Simulation summary

compound; space group; case; theory; remark; formation energy with Fermi level in mid gap [eV]
SrAs2O6; P-31m; As vacancy, in the growth that favours it most; r2SCAN with HSE06 band edges; -; 7.91
monoclinic CuInW₂O₈; C2/c, monoclinic; In-on-Cu antisite, in the growth limit that most favours this defect; r2SCAN with HSE06 band edges; further charges may be stable; 1.01